DFT results

crystal  symmetry  case  functional  calculated energy band gap [eV]
Y5Au4Al  P4/mmm  (101) surface plane, 10.5 Å film  PBEsol  0.00